A Si dangling bond (backed by three Si, a model of the Pb1 centre) with added F (charge 0; at the interface; nearest its centre are F at 0.8 Å, Si at 0.8 Å and Si at 2.7 Å) in a stack of nitrided SiO2 on Si(001) was studied in PBEsol on HSE06 geometries (remark: atoms' shifts narrowly missed their lab check; one small model of the interface), where its initial-state Si 2p BE shift due to the defect for the atom with the higher of 2 distinct values 4.1 Å from its center equals 0.01 eV, its defect-induced Si 2p core-level binding-energy shift without final-state effects, for an individual atom 4.3 Å from the defect centre equals 0.05 eV, its initial-state ΔBE(Si 2p) due to the defect (single atom, lower ΔBE of 2 site types 4.4 Å from defect center) equals -0.06 eV, its initial-state Si 2p BE shift due to the defect for the atom with the higher of 2 distinct values 4.4 Å from its center equals 0.04 eV and its defect-induced O 1s core-level binding-energy shift without final-state effects, for an individual atom 4.4 Å from the defect centre equals -0.05 eV.